DFT results

Q: What does LDA give for Ag4Pb2S2Te3Se (P1)?
A: The ΔH_f is -0.06 eV atom⁻¹.

Task: estimate the PET-OMat-S (machine-learned potential) result for Rh5Au (P4/mmm).
Answer: ΔH_f 0.06 eV atom⁻¹

Q: What does r2SCAN+D3(BJ)-ATM+SOC give for the Pt-Cu-Ag compound Pt2CuAg5 (I4/mmm)?
A: The ΔH_f is 0.03 eV atom⁻¹.

Q: What does HSE give for the Pd-Au-Cu compound Pd4AuCu (P4/mmm) (remark: doubtful: it includes the strain energy of another functional's geometry)?
A: The ΔH_f is -0.12 eV atom⁻¹.

Task: estimate the r²SCAN result for BAl2InN3P (Amm2).
Answer: ΔH_f -0.76 eV atom⁻¹

Task: estimate the HSE result for HgGeF6 (R-3).
Answer: ΔH_f -2.19 eV atom⁻¹

Q: What does LDA give for the Hf-Ti-Fe-Sn compound HfTi2Fe6Sn3 (Immm) (remark: doubtful: it includes the strain energy of another functional's geometry)?
A: The ΔH_f is -0.40 eV atom⁻¹.

Task: estimate the GGA-PBEsol result for MgScAu2Si2 (P-6m2).
Answer: ΔH_f -0.65 eV atom⁻¹

Q: What does GGA-PBEsol give for Ba3GeO (Imma)?
A: The ΔH_f is -1.39 eV atom⁻¹.

Task: estimate the PET-MAD-S 1.6 (machine-learned potential) result for the Pt-Rh-Ga compound PtRh2Ga (Cmmm).
Answer: ΔH_f -0.37 eV atom⁻¹

Task: estimate the rVV10 result for HfZrTiTeS5 (P1).
Answer: ΔH_f -1.45 eV atom⁻¹

Q: What does HSE give for the magnesium rhodium nickel carbide MgRh2NiC (P4/mmm)?
A: The ΔH_f is -0.38 eV atom⁻¹.

Task: estimate the r²SCAN result for SrCuSn (P63/mmc).
Answer: ΔH_f -0.45 eV atom⁻¹

Task: estimate the LDA result for Al8PAs7 (R3m) (remark: doubtful: it includes the strain energy of another functional's geometry).
Answer: ΔH_f -0.51 eV atom⁻¹

Task: estimate the HSE result for TiTaWAl (F-43m).
Answer: ΔH_f -0.24 eV atom⁻¹

Q: What does GGA-PBEsol give for the Ti-W-Ni-Zn compound TiWNi2Zn2 (P-3m1)?
A: The ΔH_f is -0.17 eV atom⁻¹.